Simulation summary

Si₃N₄/GaN structure with polar interfaces, N atom (bonded to 2 Si at 1.76 to 1.77 Å and 1 Ga at 1.97 Å; 2.6 Å from the defect's centre; 1.1 Å into the amorphous Si3N4 from the interface at the Ga face (0001) of GaN) at an N dangling bond (backed by two Si and one Ga) (charge 0; spin moment 1 μB; 1.2 Å into the amorphous Si3N4 from the interface at the Ga face (0001) of GaN) in a stack; HSE06 (remark: one small model of the interface; the carrier is trapped on other atoms nearby); IAO atomic charge of nitrogen in the electronic ground state: -0.78 e
amorphous SiO2 on amorphous InGaZnO4, added N atom (bonded to 1 Si at 1.70 Å, 2 Zn at 1.93 to 2.10 Å and 1 In at 2.12 Å; 0.3 Å into the amorphous InGaZnO4 from the interface) at an O vacancy with 2 N in place of 2 O beside it (charge +5; spin moment 1 μB; 1.4 Å into the amorphous InGaZnO4 from the interface) in a stack; HSE06 (remark: one small model of the interface; includes a wider rearrangement of the stack; an unsure alignment; atoms move off their sites; the defect has rebonded away from its first site); IAO atomic charge of nitrogen in the electronic ground state: -1.36 e